## ZrTiCl8 (P2), +1.5% biaxial strain in the (001) plane
CHGNet 0.3.0+D3(BJ) (machine-learned potential) results
volume: 25.4 Å³ per atom

## Sc3Ga5BAl3N12 (P31m)
PBE0 results
theoretical band gap: 4.24 eV